Simulation summary

crystal, system, functional, remark, atoms-in-molecules (AIM) charge on Zn in the ground state [e], "Bader charge on Zn in the core-hole state, including the charge of the hole [e]"
bare wurtzite ZnO(10-10) surface, "surface Zn atom (bonded to 3 O, and to Cl of the adsorbate; level with the adsorbate-free surface's top heavy atom; Zn-O 1.89 to 2.00 Å, Zn-adsorbate Cl 2.46 Å) beside reacted HCl (split into Cl (on Zn) and H (on O)), adsorbed at a surface density of 0.75 × 10¹⁴ per cm²", r2SCAN on r2SCAN+rVV10 geometries, other products may be lower, 1.26, 1.82